When monoclinic gallium(III) oxide (start: r²SCAN) is calculated with G₀W₀@r2SCAN, the minimum direct band gap E_g (G0W0 on r2SCAN) is 4.94 eV and the difference between the direct and fundamental band gaps (G0W0 from r2SCAN) is 0.09 eV. In experiments on Ga2O3 (C2/m), the smallest direct gap is 4.9 eV (β, ARPES).